{"compound": "F", "space_group": "R-3m, No. 166", "system": "at 2 GPa", "method": "r²SCAN+D3(BJ)", "remark": "without LO-TO splitting", "ω_max(Γ) [cm^-1]": 1034}
{"compound": "Ag2CaSnCl6", "space_group": "R3, No. 146", "method": "hybrid DFT (HSE06)", "remark": "without LO-TO splitting", "ω_max(Γ) [cm^-1]": 228}
{"compound": "K2CaZrS4", "space_group": "P2/m, No. 10", "method": "DFT (PBEsol)", "remark": "without LO-TO splitting", "ω_max(Γ) [cm^-1]": 305}
{"compound": "Ti4AgC2Sb", "space_group": "P-6m2, No. 187", "method": "PET-OMat-S (machine-learned potential)", "remark": "without LO-TO splitting", "ω_max(Γ) [cm^-1]": 605}